Computed values

| compound | system | theory | remark | result |
|---|---|---|---|---|
| elementary step IrO(CHD)* → IrO* + CHD* over Ir(100) | chd: 1,3-cyclohexadiene | harmonic transition-state theory on r2SCAN+rVV10//rev-vdW-DF2 | the same calculation in rev-vdW-DF2 missed its lab check on barriers; the barrier may be far too high, as the path may not begin at the reactant's lowest pose; DFT didn't follow the whole path; the saddle is mainly another motion than the bond's breaking | log10 of the forward rate coefficient in s⁻¹ at 200 °C -1.0; log10 of the forward rate coefficient in s⁻¹ at 300 °C 1.3; log10 of the forward rate coefficient in s⁻¹ at 400 °C 3.0; log10 of the backward rate constant in site⁻¹ s⁻¹ at 300 °C and unit coverages -9.5 |
| Mo(cyclo-CCHCHCHCH)* → Mo* + cyclo-CCHCHCHCH* on Mo(110) | - | harmonic transition-state theory on optB88-vdW//rev-vdW-DF2 | the same calculation in rev-vdW-DF2 missed its lab check on barriers; an adsorbate's ring lies on the surface, and has nearly left its metal; the saddle has no imaginary mode on a rigid slab | log10 of the forward rate coefficient in s⁻¹ at 200 °C 10.4; log10 of the forward rate coefficient in s⁻¹ at 300 °C 10.7; log10 of the forward rate coefficient in s⁻¹ at 400 °C 10.9 |
| the reaction Al(acac)(CH3)2* → Al(acac)(CH3)* + CH3* on Rh(100) | acac: acetylacetonate | harmonic transition-state theory on rev-vdW-DF2 | this method missed its lab check on barriers | log10 of the forward rate coefficient in s⁻¹ at 200 °C 11.7; log10 of the forward rate coefficient in s⁻¹ at 300 °C 11.8; log10 of the forward rate coefficient in s⁻¹ at 400 °C 11.9; log10 of the backward rate constant in site⁻¹ s⁻¹ at 300 °C and unit coverages 5.5; log10 of the reactive sticking probability at 300 °C 0.0 |
| CH3CH2OH* dissociation to CH3CH2O* + H* on PF3/Ru(0001) with 2.9 PF3 species/nm² | 1.02 nm² cell | harmonic transition-state theory on optB88-vdW//rev-vdW-DF2 | the same calculation in rev-vdW-DF2 missed its lab check on clean surfaces' barriers | log10 of the forward rate coefficient in s⁻¹ at 200 °C 6.3; log10 of the forward rate coefficient in s⁻¹ at 300 °C 7.5; log10 of the forward rate coefficient in s⁻¹ at 400 °C 8.4; log10 of the backward rate constant in site⁻¹ s⁻¹ at 300 °C and unit coverages 2.3 |